bare (111)-oriented aluminum surface, ordered monolayer of the phosphonic acid C4H11O3P (R-PO(OH)2 → RPO3* + H2, R = butyl) by optB88-vdW on rev-vdW-DF2 geometries (remark: not checked against measurements; a thicker slab binds a little more weakly; a small difference, which magnifies errors; at one density or more, the molecules pull a cation off the surface, and may etch it) -> reaction energy per additional molecule as coverage goes from 4.15 to 4.84 nm⁻² (negative if favourable) -10.3 eV
bare Ta(110), ordered monolayer of the sulfonic acid C12H26O3S (R-SO3H → RSO3* + ½ H2, R = dodecyl) by r2SCAN+rVV10 on rev-vdW-DF2 geometries (remark: not checked against measurements; a small difference, which magnifies errors) -> reaction energy per additional molecule as coverage goes from 3.72 to 4.35 nm⁻² (negative if favourable) -3.0 eV, reaction energy per additional molecule as coverage goes from 4.35 to 5.21 nm⁻² (negative if favourable) -3.6 eV